Formula  Case  Method  Remark  Result
La/Mo co-substituted Pca2₁ HfO₂ (La on 6.25% of cation sites, Mo on 3.12% of cation sites)  stress-free, one SQS (Hf₂₉La₂MoO₆₄), homogeneous switching, polar layers become spacers and spacers become polar  DFT-PBEsol  not checked against measurements  energy of the reversed state relative to the start, with the dopants left in place 4.0 meV per formula unit; spontaneous polarization (half the charge switched along c) 52.2 μC/cm²
polar orthorhombic (Pca21) Hf0.5Zr0.5O2 with Sc on 6.25% of the cation sites and Ta on 6.25% of the cation sites  stress-free, one quasi-random Hf14Zr14Sc2Ta2O64 cell, uniform polarization reversal with the polar and spacer layers swapping roles  DFT-r2SCAN  not checked against measurements  energy of the reversed state relative to the start, with the dopants left in place 0.9 meV per formula unit; spontaneous polarization (half the charge switched along c) 52.0 μC/cm²
polar o-Hf₀.₅Zr₀.₅O₂ with 6.25% of the cations replaced by Sb and 1.56% of the O sites left vacant as compensation  stress-free, one SQS (Hf₁₅Zr₁₅Sb₂O₆₃), homogeneous switching, polar layers become spacers and spacers become polar  DFT (LDA)  not checked against measurements  energy of the reversed state relative to the start, with the dopants left in place 24.3 meV per formula unit; spontaneous polarization (half the charge switched along c) 49.4 μC/cm²
Pca2₁ HfO₂ with 6.25% Si on the cation sites  film orientation (111), biaxial strain -2%, one Hf₃₀Si₂O₆₄ SQS, switching path: uniform, via tetragonal  r²SCAN+rVV10  not checked against measurements; the tetragonal structure is distorted  energy of the reversed state relative to the start, with the dopants left in place 0.7 meV per formula unit; spontaneous polarization (half the charge switched along c) 40.6 μC/cm²; spontaneous polarization (normal to the film) 24.4 μC/cm²
polar orthorhombic (Pca21) Hf0.5Zr0.5O2 with Ge on 6.25% of the cation sites  (111) film at +1% biaxial strain, one quasi-random Hf15Zr15Ge2O64 cell, uniform polarization reversal with the polar and spacer layers swapping roles  DFT (LDA)  not checked against measurements  energy of the reversed state relative to the start, with the dopants left in place 0.3 meV per formula unit; spontaneous polarization (half the charge switched along c) 46.2 μC/cm²
polar orthorhombic (Pca21) ZrO2 with Sn on 12.5% of the cation sites  stress-free, one quasi-random Zr28Sn4O64 cell, uniform polarization reversal with the polar and spacer layers swapping roles  DFT (LDA)  not checked against measurements  energy of the reversed state relative to the start, with the dopants left in place 1.2 meV per formula unit; spontaneous polarization (half the charge switched along c) 52.7 μC/cm²
polar orthorhombic (Pca21) HfO2 with Ce on 9.38% of the cation sites  stress-free, one quasi-random Hf29Ce3O64 cell, uniform polarization reversal with the polar and spacer layers swapping roles  DFT-PBEsol  not checked against measurements  energy of the reversed state relative to the start, with the dopants left in place -0.1 meV per formula unit; spontaneous polarization (half the charge switched along c) 50.0 μC/cm²
polar orthorhombic (Pca21) HfO2 with Ce on 6.25% of the cation sites, with the dopants filling adjacent cation planes in turn, normal to the polar phase's c axis  stress-free, Hf30Ce2O64 cell, uniform polarization reversal with the polar and spacer layers swapping roles  DFT-r2SCAN  not checked against measurements  energy of the reversed state relative to the start, with the dopants left in place -0.9 meV per formula unit; spontaneous polarization (half the charge switched along c) 49.5 μC/cm²
polar orthorhombic (Pca21) Hf0.5Zr0.5O2 with Ce on 6.25% of the cation sites  (111) film at +1% biaxial strain, one quasi-random Hf15Zr15Ce2O64 cell, uniform polarization reversal with the polar and spacer layers swapping roles  DFT-PBEsol  not checked against measurements  energy of the reversed state relative to the start, with the dopants left in place 0.0 meV per formula unit; spontaneous polarization (half the charge switched along c) 49.5 μC/cm²
La/Nb co-substituted Pca2₁ ZrO₂ (La on 6.25% of cation sites, Nb on 6.25% of cation sites)  zero external stress, single Zr₂₈La₂Nb₂O₆₄ SQS cell, concerted ferroelectric switching via tetragonal geometry  r²SCAN+rVV10  not checked against measurements  energy of the reversed state relative to the start, with the dopants left in place -5.8 meV per formula unit; spontaneous polarization (half the charge switched along c) 51.3 μC/cm²
Pca2₁ ZrO₂ with 6.25% Ce on the cation sites  film orientation (111), biaxial strain +3%, one Zr₃₀Ce₂O₆₄ SQS, switching path: uniform, via tetragonal  DFT (LDA)  not checked against measurements; the tetragonal structure is distorted  energy of the reversed state relative to the start, with the dopants left in place -6.4 meV per formula unit; spontaneous polarization (half the charge switched along c) 42.6 μC/cm²
polar orthorhombic (Pca21) ZrO2 with Ta on 3.12% of the cation sites and N on 1.56% of the anion sites  stress-free, one quasi-random Zr31TaO63N cell, uniform polarization reversal with the polar and spacer layers swapping roles  r²SCAN+rVV10  not checked against measurements  energy of the reversed state relative to the start, with the dopants left in place 5.7 meV per formula unit; spontaneous polarization (half the charge switched along c) 53.9 μC/cm²
polar o-HfO₂ with 6.25% of the cations replaced by Yb and 1.56% of the O sites left vacant as compensation  stress-free, one SQS (Hf₃₀Yb₂O₆₃), homogeneous switching, polar layers become spacers and spacers become polar  DFT (LDA)  not checked against measurements  energy of the reversed state relative to the start, with the dopants left in place 15.9 meV per formula unit; spontaneous polarization (half the charge switched along c) 52.0 μC/cm²
polar orthorhombic (Pca21) Hf0.25Zr0.75O2 with uncompensated vacancies on 6.25% of the O sites  stress-free, one quasi-random Zr24Hf8O60 cell, uniform polarization reversal with the polar and spacer layers swapping roles  DFT-PBEsol  not checked against measurements; an electronic state is unsure  energy of the reversed state relative to the start, with the dopants left in place 16.2 meV per formula unit
Pca2₁ HfO₂ with 25% Zr on the cation sites  stress-free, one SQS (Hf₂₄Zr₈O₆₄), homogeneous switching, polar layers become spacers and spacers become polar  r²SCAN+rVV10  not checked against measurements  energy of the reversed state relative to the start, with the dopants left in place 0.1 meV per formula unit; spontaneous polarization (half the charge switched along c) 53.8 μC/cm²
polar o-ZrO₂ with 3.12% of the cations replaced by Ca and 1.56% of the O sites left vacant as compensation  film orientation (001), biaxial strain +3%, one Zr₃₁CaO₆₃ SQS, switching path: uniform, via tetragonal  DFT-PBEsol  not checked against measurements; the tetragonal structure is no minimum here, so the path may pass by others  energy of the reversed state relative to the start, with the dopants left in place 7.6 meV per formula unit; spontaneous polarization (half the charge switched along c) 37.4 μC/cm²
polar orthorhombic (Pca21) ZrO2 with Ge on 6.25% of the cation sites  (111) film at -2% biaxial strain, one quasi-random Zr30Ge2O64 cell, uniform polarization reversal with the polar and spacer layers swapping roles  DFT-PBEsol  not checked against measurements  energy of the reversed state relative to the start, with the dopants left in place 0.0 meV per formula unit; spontaneous polarization (half the charge switched along c) 47.6 μC/cm²
polar orthorhombic (Pca21) HfO2 with Al on 6.25% of the cation sites, Ce on 3.12% of the cation sites and compensating vacancies on 1.56% of the O sites  stress-free, one quasi-random Hf29Al2CeO63 cell, uniform polarization reversal with the polar and spacer layers swapping roles  DFT-PBEsol  not checked against measurements  energy of the reversed state relative to the start, with the dopants left in place 16.7 meV per formula unit; spontaneous polarization (half the charge switched along c) 46.8 μC/cm²
polar o-HfO₂ with 6.25% of the cations replaced by Al and 1.56% of the O sites left vacant as compensation  (001) epitaxial film, biaxial strain of -1%, alloy modelled by one Hf₃₀Al₂O₆₃ SQS, spatially uniform switching where the spacer layers turn polar and the polar layers turn into spacers  DFT-r2SCAN  not checked against measurements  energy of the reversed state relative to the start, with the dopants left in place 25.7 meV per formula unit; spontaneous polarization (half the charge switched along c) 46.2 μC/cm²
polar o-Hf₀.₅Zr₀.₅O₂ with 3.12% of the cations replaced by Mg and 1.56% of the O sites left vacant as compensation  film orientation (001), biaxial strain +2%, one Zr₁₆Hf₁₅MgO₆₃ SQS, switching path: uniform, via tetragonal  DFT-r2SCAN  not checked against measurements; the tetragonal structure is no minimum here, so the path may pass by others  energy of the reversed state relative to the start, with the dopants left in place 10.1 meV per formula unit; spontaneous polarization (half the charge switched along c) 39.8 μC/cm²
polar orthorhombic (Pca21) ZrO2 with uncompensated vacancies on 6.25% of the O sites  stress-free, Zr32O60 cell, uniform polarization reversal through the tetragonal structure  DFT (LDA)  not checked against measurements  energy of the reversed state relative to the start, with the dopants left in place 0.4 meV per formula unit; spontaneous polarization (half the charge switched along c) 61.5 μC/cm²
polar orthorhombic (Pca21) HfO2 with Al on 6.25% of the cation sites, Si on 3.12% of the cation sites and compensating vacancies on 1.56% of the O sites  stress-free, one quasi-random Hf29Al2SiO63 cell, uniform polarization reversal with the polar and spacer layers swapping roles  r²SCAN+rVV10  not checked against measurements  energy of the reversed state relative to the start, with the dopants left in place 20.4 meV per formula unit; spontaneous polarization (half the charge switched along c) 36.5 μC/cm²
polar orthorhombic (Pca21) ZrO2 with Ti on 9.38% of the cation sites  stress-free, one quasi-random Zr29Ti3O64 cell, uniform polarization reversal with the polar and spacer layers swapping roles  DFT (LDA)  not checked against measurements  energy of the reversed state relative to the start, with the dopants left in place 0.1 meV per formula unit; spontaneous polarization (half the charge switched along c) 55.6 μC/cm²
polar orthorhombic (Pca21) ZrO2 with Ti on 6.25% of the cation sites  (001) film at -2% biaxial strain, one quasi-random Zr30Ti2O64 cell, uniform polarization reversal with oxygen crossing the cation planes, through Pbcm  DFT (LDA)  not checked against measurements  energy of the reversed state relative to the start, with the dopants left in place 0.2 meV per formula unit; spontaneous polarization (half the charge switched along c) 65.3 μC/cm²